Boltzmann equation in PET-MAD, on a structure that the potential relaxed and DFT didn't gives CuAlS2 (copper aluminum sulfide) (space group P-4m2) (temperature: 300) a share of the lattice thermal conductivity that is tunnelling between modes at 300 K by the Boltzmann equation in a learned potential of 1.17 %, a share of the heat-carrying phonons' scattering that is by four-phonon collisions at 300 K by the Boltzmann equation in a learned potential of 19.9 %, a free path beyond which half of the heat is carried at 300 K by the Boltzmann equation in a learned potential of 121.2 nm, a lattice thermal conductivity along a at 300 K by the Boltzmann equation in a learned potential of 9.75 W/(m K), a lattice thermal conductivity along b at 300 K by the Boltzmann equation in a learned potential of 9.75 W/(m K) and a lattice thermal conductivity along c at 300 K by the Boltzmann equation in a learned potential of 6.09 W/(m K).
r²SCAN+rVV10 gives chalcopyrite SnZnN2 a density of 6.57 g/cm³, an energy above competing phases of 7 meV/atom and a cohesive energy of 3.80 eV/atom.
DFT-r2SCAN predicts that intermetallic SrPd4Cu5Zn4 (space group I4/mcm) has a formation energy of -0.4 eV/atom.
DFT-HSE06 gives BiMgVO5 (bismuth magnesium vanadium oxide) (space group P21/c) a magnetic moment of 0.0 μB/atom.
DFT-r2SCAN predicts that DyAlB4 (dysprosium aluminum boride) (space group Cmmm) has a volume of 10 Å³/atom.
DFT-r2SCAN predicts that C1b CoMnSb has a largest atomic moment of 3.68 μB, a magnetisation of 0.73 T, a size of the spin polarisation at Fermi level of 68 % and a lead of parallel spins over the best other order of 25 meV per magnetic atom. In the lab, CoMnSb (F-43m) shows a saturation moment per atom of 1.33 μB (C1b).
r²SCAN+rVV10 predicts that HfAs2S2 (space group R-3m) has a bulk modulus of 32 GPa.
DFT-r2SCAN gives MnFe5Si2 (space group P4/mmm) a formation energy of -0.2 eV/atom.
r²SCANh predicts that Mg3ZnSi3As6Te (space group R3) has a calculated band gap of 2.3 eV.
r²SCAN+rVV10 gives the (511) surface of KZnInSbAs (space group Pnma) a surface energy of 0.6 J/m2.
G0W0@r²SCAN, with spin-orbit coupling where it matters, at 300 K gives Sn3W4S11 (tin tungsten sulfide) (space group P3) (start: r²SCAN, carriers: holes) a density-of-states mass of the holes by G0W0 of 0.97 mₑ.
r²SCAN+rVV10 predicts that SrThP2 (space group R-3m) has a formation energy of -1.6 eV/atom.